DFT results

Sc2Ga2AlN5 (R3m) by GGA-PBEsol -> electron effective mass 0.24 m0
Nb (Fddd), ε_biax = +1.5% in the (010) plane by EAM (force field) (remark: without LO-TO splitting) -> highest optical phonon frequency at Γ 182 1/cm
Sn2HfS6 (R-3), pressure: 2 GPa by rVV10 -> lowest Γ-point phonon frequency excluding acoustic modes (imaginary reported as negative) 17.61 1/cm
As2SSe2 (C2/m) by rev-vdW-DF2 -> atomic volume 22.7 Å3/atom
ZnAg3La2 (Cm) by HSE06 -> atomic volume 24.3 Å3/atom
LiC2S2 (C2/m) by optB88-vdW -> atomic volume 18.1 Å3/atom
Re2NiO8 (P-3m1), ε_biax = +1% in the (0001) plane by RS-DDH -> magnetic moment 0.18 μB per atom
In2CdGeO6 (R-3), lattice parameters set to CdIn2SiO6 values by r²SCAN -> average nearest-neighbour interatomic distance 1.950 Å, mean distance between the germanium site and the 6 closest atoms 1.875 Å
YCo2SiAs (I4mm), on the lattice of YCo2SiP by GGA-PBEsol (remark: without LO-TO splitting) -> highest optical phonon frequency at Γ 434 1/cm
Pb3CdTe2S2 (Pmmm) by r²SCAN -> formation energy per atom -0.46 eV atom⁻¹
NaO2F2 (C2/m) by r²SCAN -> unit-cell edge length a 5.743 Å, b-axis lattice constant 3.555 Å, unit-cell edge length c 6.206 Å, density ρ 2.468 g cm⁻³, average nearest-neighbour interatomic distance 1.739 Å, conventional unit cell angle β 99.05 degrees
Cd4S2TeSe (I-4m2) by LAK -> formation energy per atom -0.62 eV atom⁻¹